First-principles data

AlTaO4 (Cmmm) was studied in PBEsol, where its heat of formation equals -2.98 eV per atom.

orthorhombic MgTl2NiF7 (Imma, orthorhombic) was studied in PBE+U, where its heat of formation equals -2.58 eV per atom.

tetragonal TiCo2Ni (P4/mmm, tetragonal) was studied in PBEsol, where its heat of formation equals -0.36 eV per atom.

Within PBEsol, CuLi2Sb (Fm-3m) is found to have a heat of formation of -0.27 eV per atom.

tetragonal ordered Zr0.2Hf0.8N (I4/m, tetragonal) was studied in MACE-MPA-0 (machine-learned potential), where its heat of formation equals -1.81 eV per atom.

hexagonal MoSnTe4 (P-6m2, hexagonal) was studied in rev-vdW-DF2, where its heat of formation equals -0.07 eV per atom.

rutile hafnium oxide was studied in vdW-DF-cx, where its heat of formation equals -3.71 eV per atom. Measurements on HfO2 (phase not stated) find a formation enthalpy of -271 kcal/mol (298 K).

tetragonal Cd3SeTe2 (I-4m2, tetragonal) was studied in SevenNet-0 (machine-learned potential), where its heat of formation equals -0.53 eV per atom.

Within SevenNet-l3i5 (machine-learned potential), hexagonal Ta3Co3GeSi2 (P-6, hexagonal) is found to have a heat of formation of -0.54 eV per atom.

orthorhombic ordered Hf0.75Ti0.25O2 (Immm, orthorhombic) was studied in PBEsol, where its heat of formation equals -3.49 eV per atom.

trigonal HfReS2Se2 (P3m1, trigonal) was studied in PBE+D3(BJ), where its heat of formation equals -0.76 eV per atom.

monoclinic ordered NiGe0.125Si0.875 (Pm, monoclinic) was studied in r²SCAN (remark: doubtful: it includes the strain energy of another functional's geometry), where its heat of formation equals -0.44 eV per atom.

Within r²SCAN+rVV10, monoclinic TaPtSe4 (P2/m, monoclinic) (remark: doubtful: it includes the strain energy of another functional's geometry) is found to have a heat of formation of -0.55 eV per atom.

Within SevenNet-l3i5 (machine-learned potential), tetragonal Sr2TiHfO6 (I4/m, tetragonal) is found to have a heat of formation of -3.26 eV per atom.

monoclinic Al6Se7 (P2_1/m, monoclinic) was studied in PBEsol, where its heat of formation equals -0.65 eV per atom.

Within LDA, cubic perovskite lead titanate is found to have a heat of formation of -2.62 eV per atom. Experiment gives PbTiO3 (tetragonal, P4mm) a formation enthalpy of -1145.2 kJ/mol (298 K).